{"compound": "Sr₅As₂OSe", "space_group": "No. 36", "system": "at a temperature of 600 K", "method": "r²SCAN+rVV10", "lattice thermal conductivity [W/(m K)]": 0.78, "isotopically pure lattice thermal conductivity [W/(m K)]": 0.78, "lattice thermal conductivity in 100 nm grains [W/(m K)]": 0.71, "lattice thermal diffusivity [mm²/s]": 0.54, "isochoric heat capacity [MJ/(m³ K)]": 1.44, "heat capacity weighted anharmonic linewidth percent of frequency": 5.2}
{"compound": "orthorhombic Gd₂TiO₅", "method": "r2SCAN", "thermal pressure at 300 K (a) [MPa/K]": 2.9, "thermal pressure at 300 K (b) [MPa/K]": 3.7, "thermal pressure at 300 K (c) [MPa/K]": 2.7}
{"compound": "SnWO4", "space_group": "Pnna", "system": "electrons", "method": "HSE06+SOC", "highest power factor over relaxation time (300 K) [×10¹⁰ W/(m K² s)]": 9.8, "highest power factor over relaxation time (600 K) [×10¹⁰ W/(m K² s)]": 22, "highest power factor over relaxation time (900 K) [×10¹⁰ W/(m K² s)]": 31}
{"compound": "Ca₄SbAsO", "space_group": "No. 107", "method": "r2SCAN", "rms displacement along one axis at 0 K (Ca) [Å]": 0.054, "rms displacement along one axis at 0 K (Sb) [Å]": 0.038, "rms displacement along one axis at 0 K (As) [Å]": 0.044, "rms displacement along one axis at 0 K (O) [Å]": 0.060}